B3LYP predicts that Zn$_4$SiGe$_3$N$_8$ [#1] has a calculated band gap of 3.55 eV.